An O atom (of a hydroxyl; neighbours Zn at 1.94 Å (which has 4 O), In at 2.15 Å (5 O), In at 2.30 Å (5 O); H at 1.016 Å; 1.02 Å from the defect) at interstitial H (charge +1; as a hydroxyl; nearest metals In at 2.5 Å, Ga at 2.5 Å, Zn at 2.5 Å, In at 2.5 Å and In at 3.0 Å) in InGaZnO4 in the amorphous phase (1 eV broadening, energy scale calibrated to ZnO's measured peak) was studied in r²SCAN with half a core hole (remark: not checked against measurements; a learned potential made the glass), where its O K-edge XAS peak cross-section (1st of 3 peaks) equals 0.90 Mb, its absolute height of the 2nd of 3 peaks in the oxygen K-edge absorption spectrum equals 1.07 Mb and its O K-edge NEXAFS cross section at the 3rd of 3 maxima equals 1.11 Mb.